Computed values

[r²SCAN] Cd2RuCl6 (C2/m), (001) surface: surface energy = 0.02 J/m2
[r²SCAN+rVV10] CdSiAsP (I212121), (013) surface: surface energy = 0.90 J/m2
[r²SCAN] HfTi2O6 (P-31m), (11-22) surface: surface energy = 1.19 J/m2
[r²SCAN] Ba3V4O13 (C2/c), (001) surface: surface energy = 0.55 J/m2
[r²SCAN] Zn8(NH2)3(OH)2F11 (No. 6), (001) facet: surface energy = 0.21 J/m2
[r²SCAN] η-MgZn2 (P63/mmc), (20-21) surface: surface energy = 0.99 J/m2
[r²SCAN+rVV10] YCdAsSe (No. 147), (0001) facet: surface energy = 0.24 J/m2
[r²SCAN+rVV10] ZnPd3F8 (No. 65), (310) facet: surface energy = 0.75 J/m2
[r²SCAN] Hf2W3Ru (No. 166), (10-11) facet: surface energy = 3.15 J/m2
[r²SCAN] rocksalt ThC, (100) facet: surface energy = 0.88 J/m2
[r²SCAN] Be2PN3 (Cc), (110) surface (remark: may be polar): surface energy = 2.67 J/m2
[r²SCAN+rVV10] Cs2TlAgCl6 (No. 225), (331) facet: surface energy = 0.35 J/m2
[r²SCAN] AcAsS (No. 12), (101) facet: surface energy = 0.60 J/m2
[r²SCAN] Sr3MoO6 (No. 148), (11-20) facet (remark: may be polar): surface energy = 1.39 J/m2
[PBEsol] Mo3Ir (No. 223), (310) facet: surface energy = 3.21 J/m2
[r²SCAN+rVV10] Ac2MgHfSe6 (No. 14), (100) facet: surface energy = 0.78 J/m2
[PBEsol] TaNi2Ru (No. 123), (111) facet, ISPIN = 1: surface energy = 2.69 J/m2
[PBEsol] Th2GeTe (No. 166), (0001) facet: surface energy = 1.06 J/m2
[r²SCAN] Cu2BeSnS4 (I-42m), (112) surface (remark: may be polar): surface energy = 0.51 J/m2
[r²SCAN] Ag5Au2In5(SO4)12 (No. 10), (011) facet (remark: perhaps lowered by a distortion): surface energy = 0.37 J/m2
[r²SCAN] LaCuS2 (No. 14), (102) facet: surface energy = 0.48 J/m2
[r²SCAN] Zr2Ni2H5 (No. 38), (104) facet, ISPIN = 1: surface energy = 1.43 J/m2
[r²SCAN+rVV10] RhPd4Ga2Ge (No. 55), (110) facet: surface energy = 1.57 J/m2
[r²SCAN] Li2TiN2 (No. 73), (011) facet: surface energy = 1.70 J/m2
[r²SCAN] Ca9Sc2O12 (No. 164), (01-11) facet: surface energy = 0.81 J/m2
[r²SCAN] phenacite (Be2SiO4), (21-31) facet: surface energy = 1.41 J/m2
[r²SCAN+rVV10] La2Th2O7 (No. 227), (331) facet: surface energy = 0.96 J/m2
[r²SCAN] TiTaVCo3Sn2Bi (Cm), (100) surface, no spin (remark: may be polar): surface energy = 1.77 J/m2
[r²SCAN+rVV10] ZnAlSe2 (No. 164), (0001) facet: surface energy = 0.12 J/m2
[r²SCAN] K15Ga7Al8O28(NH2)F3 (No. 1), (01-1) facet: surface energy = 0.87 J/m2
[r²SCAN] MgO (P63/mmc), (10-11) surface (remark: may be polar): surface energy = 1.89 J/m2; vs experiment: MgO (Fm-3m): mean surface energy = 1 J/m² (298 K, in vacuum or inert gas)
[r²SCAN] Al4HfCSe6 (No. 216), (110) facet: surface energy = 0.57 J/m2